Q: What does TASK on r²SCAN geometries give for Ge-substituted GaAs (F-43m, 1.56% Ge occupancy on the Ga site, 3.4×10²⁰ cm⁻³) (neutral dopants in a periodic supercell, undoped r2SCAN lattice parameters, without SOC) (remark: not checked against measurements)?
A: The number of free electrons per dopant is 1.

Q: What does ωB97M-V//ωB97X-D3(BJ) give for the gas-phase dissociation WF5(NHtBu) → WF5 + NHtBu (remark: not checked against measurements)?
A: The bond dissociation energy at 0 K is 3.14 eV.

Q: What does DD-PBE0 give for a-Ga₂O₃ with interstitial H (realization no. 8 of the 180-atom cell, electron chemical potential at the CBM, atomic reference ½H₂) (remark: a learned potential made the glass; not checked against measurements; includes a lasting rearrangement of the glass)?
A: The formation energy at the most stable site (charge -1, as a hydroxyl beside two trapped electrons) is -0.06 eV.

Q: What does r²SCAN with HSE06 band edges give for a Si dopant on a Hf site in monoclinic ordered Hf₀.₅Zr₀.₅O₂ (space group P2₁) (atomically ordered alloy) (remark: a charge may not be stable; the host's gap may be too narrow)?
A: The transition level above valence band (-1/-2) is 4.97 eV and the transition level below conduction band (-1/-2) is 0.73 eV.

Task: estimate the HSE06 on r²SCAN geometries result for an In atom (neighbours O at 2.05, 2.07, 2.10 and 2.20 Å; nearest metal Ga at 2.98 Å; 2.12 Å from the defect) at an O vacancy (charge +1; the missing O was bonded to 2 In, 1 Ga and 1 Zn; nearest metals Ga at 1.6 Å, Zn at 2.0 Å, In at 2.1 Å, In at 2.5 Å and Zn at 3.3 Å) in amorphous InGaZnO₄ generated with a cooling rate of 3 K/ps (remark: a learned potential made the glass; this form is never the stable one in HSE06).
Answer: net s spin on the atom (in its PAW sphere) 0.017 electrons, net p spin on the atom (in its PAW sphere) 0.028 electrons and net d spin on the atom (in its PAW sphere) 0.013 electrons

Q: What does rev-vdW-DF2 give for Si₂Cl₆* dissociation into SiCl₂SiCl₃* and Cl* on the Si-terminated C49-TiSi₂(021) surface (a < c < b) (remark: this method missed its lab check)?
A: The activation barrier from the adsorbed reactant is 0.42 eV and the energy of the transition state relative to the gas-phase reactant is -0.06 eV.

Task: estimate the r²SCAN-D4//ωB97X-D3(BJ) result for the reactant complex of the gas-phase ligand exchange Rh(C2H4)2Cp + AlH3 → RhH(C2H4)2 + AlH2Cp (singlet) (remark: not checked against measurements).
Answer: enthalpy at 298 K relative to the separated reactants -67.3 kJ/mol

Q: What does r²SCAN+rVV10//rev-vdW-DF2 give for the reaction CH₂CO* → CH₂* + CO* on Si-terminated MnP-type RhSi(011) (axes b < a < c) (remark: the same calculation in rev-vdW-DF2 missed its lab check)?
A: The activation barrier from the adsorbed reactant is 1.11 eV and the energy of the transition state relative to the gas-phase reactant is -0.84 eV.

Q: What does HSE06 at r²SCAN's lattice give for a substitutional Ge impurity paired with a C interstitial in Si (charge +1, Cs symmetry, local vibrational mode: the 2nd highest of 2)?
A: The harmonic wavenumber (64-site cell, one k-point) is 872 cm-1.

Task: estimate the HSE06 result for a Ge dopant on a N site in AlN (total magnetization (μB): 0 for q = +5, 1 for q = +4) (remark: one charge is never the lowest (negative U); an unsure charge correction).
Answer: transition level above valence band (+5/+4) 1.50 eV and transition level below conduction band (+5/+4) 4.09 eV

Task: estimate the rev-vdW-DF2 result for AlH₃Cl* + TiCl₃* -> TiHCl₃* + AlH₂Cl* on γ-TiAl(110) with Al termination (remark: this method missed its lab check; a bond is so stretched that an adsorbate may be little more than its pieces).
Answer: activation barrier from the separately adsorbed reactants 0.11 eV

Task: estimate the r²SCAN+rVV10//rev-vdW-DF2 result for the reaction Zr(MeCp)* → Zr(cyclo[C(CH2)CHCHCHCH])* + H* on Si-terminated ZrSi2(021) (axes c < a < b) (remark: this method puts whole depositions too far uphill).
Answer: reaction energy (each species adsorbed separately) -0.20 eV